First-principles data

VO$_{2}$(B) in C2/m, (1 0 0) surface plane / r²SCAN / WF: 5.22 eV [measured: VO2 (P21/c): work function 4.81 eV]
LiMgAlP$_{2}$ in F-43m / r2SCANh / E$_{f}$: -0.81 eV per atom
SnSi$_{6}$ in P2$_{1}$/m / r²SCAN / crystal density: 3.14 g/cc / energy relative to competing phases: 42 meV atom⁻¹ / cohesive energy (E$_{coh}$): 4.42 eV per atom / electronic density of states at the Fermi level N(E$_{F}$): 0.06 per eV per atom
TiSiO$_{4}$ in I4$_{1}$/a / r²SCAN / shear modulus: 87.2 GPa / modulus of elasticity in tension: 232 GPa